rev-vdW-DF2 predicts that a two-dimensional crystal of γ-indium(II) selenide (number of layers: 1) has an ionization potential of 6.18 eV. DFT (PBE) predicts that As2 Bi1 Ga3 [Cm] has an energy of formation of -0.19 eV per atom. DFT (PBEsol) gives neutral Mo on the Se site in Mo1 O1 Se1 [P213] (simulation box of 24 atoms) (remark: doubtful: the average over energy may be far from the value at the Fermi level itself, and can even change the other way) a density of states within about 0.4 eV of the Fermi level of 0.800 states/eV per atom. PBE+D2 predicts that a two-dimensional crystal of 3R-MoSSe [R3m] (number of layers: 4) (remark: doubtful) has a work function of 5.74 eV. PET-MAD-S 1.6 (machine-learned potential) gives Al4 Cd2 S1 Se7 [R3m] a bulk modulus of 74 GPa. When InN (P63mc) is measured, the electron affinity is 5.7 eV. r2SCAN meta-GGA predicts that the (001) surface of rock-salt InN [Fm-3m] (13.9 Å film) has an electron affinity of 4.27 eV. HSE06 hybrid DFT gives Se substituting for Cl in a sheet of CrOCl (25% Se) (remark: doubtful) a calculated widest gap near the Fermi level of 1.621 eV, a calculated gap between filled and empty levels of 1.621 eV, a net spin moment of the cell of 11 μB and a largest spin moment on one atom of 2.915 μB. Experimentally, Ga0.5In0.5P (alloy, F-43m) has a band gap of 1.9 eV (298 K, direct, random alloy (disordered Ga/In)). HSE06@PBE gives InGaP2 [Cm] a calculated band gap of 1.60 eV.